{"formula": "InLuSi₂O₇", "sg": "No. 5", "xc": "DFT (PBEsol)", "minimum optical phonon frequency ω_min at the Γ point (imaginary modes negative) [cm^-1]": 96.24}
{"formula": "Cu₂PtO₄", "sg": "No. 88", "xc": "DFT (PBE)", "computed E_gap [eV]": 0.0}
{"formula": "GaSc₃O₆", "sg": "No. 155", "case": "R32 order with 38% unlike pairs", "xc": "MACE-MPA-0 (machine-learned potential)", "heat of formation [eV/atom]": -3.2}
{"formula": "TaTiPb₂O₆", "sg": "No. 123", "xc": "MACE-MPA-0 (machine-learned potential)", "volume per atom [Å^3/atom]": 13}